formula & space group & method & result \\
\hline
Tl$_{3}$Cr$_{2}$PaS$_{6}$ & No. 12 & r2SCAN & magnitude of the Cr spin magnetic moment with spin-orbit coupling 2.81 Bohr magnetons; magnitude of the Pa spin magnetic moment with spin-orbit coupling 0.17 Bohr magnetons \\
PbRhPuO$_{6}$ & No. 163 & r²SCAN+U & magnitude of the Pu spin magnetic moment with spin-orbit coupling 1.38 Bohr magnetons \\